Calculated properties

Calculations on Mn2CuSb3 (P-4m2) with DFT (r2SCAN) yield a spectral reflectance R(λ) at 450 nm of 59 %, a spectral reflectance R(λ) at 550 nm of 52 %, a spectral reflectance R(λ) at 633 nm of 62 % and a spectral reflectance R(λ) at 650 nm of 63 %.
Calculations on AgCa₂Si (Fm-3m) with DFT (r2SCAN) yield a spectral reflectance R(λ) at 450 nm of 53 %, a spectral reflectance R(λ) at 550 nm of 48 %, a spectral reflectance R(λ) at 633 nm of 50 % and a spectral reflectance R(λ) at 650 nm of 51 %.
With DFT (r2SCAN), we obtain for BaMgZn2Al (I-4m2) a spectral reflectance R(λ) at 450 nm of 58 %, a spectral reflectance R(λ) at 550 nm of 60 %, a spectral reflectance R(λ) at 633 nm of 56 % and a spectral reflectance R(λ) at 650 nm of 55 %.
With r2SCAN+rVV10, we obtain for AgCuPSe₄ (I-4) a spectral reflectance R(λ) at 450 nm of 21 %, a spectral reflectance R(λ) at 550 nm of 27 %, a spectral reflectance R(λ) at 633 nm of 20 % and a spectral reflectance R(λ) at 650 nm of 20 %.
With DFT (r2SCAN), we obtain for Hf2Ru5AlB2 (P4/mbm) a spectral reflectance R(λ) at 450 nm of 46 %, a spectral reflectance R(λ) at 550 nm of 44 %, a spectral reflectance R(λ) at 633 nm of 41 % and a spectral reflectance R(λ) at 650 nm of 41 %.
With DFT (r2SCAN), we obtain for CuLi₃Mg₄ (P4/mmm) a spectral reflectance R(λ) at 450 nm of 72 %, a spectral reflectance R(λ) at 550 nm of 74 %, a spectral reflectance R(λ) at 633 nm of 76 % and a spectral reflectance R(λ) at 650 nm of 74 %.
Calculations on Al₃IrSi₂Zr₃ (P-62m) with DFT (r2SCAN) yield a spectral reflectance R(λ) at 450 nm of 49 %, a spectral reflectance R(λ) at 550 nm of 50 %, a spectral reflectance R(λ) at 633 nm of 57 % and a spectral reflectance R(λ) at 650 nm of 56 %.
Calculations on Y4NiGe8 (Pmm2) with DFT (r2SCAN) yield a spectral reflectance R(λ) at 450 nm of 48 %, a spectral reflectance R(λ) at 550 nm of 49 %, a spectral reflectance R(λ) at 633 nm of 51 % and a spectral reflectance R(λ) at 650 nm of 51 %.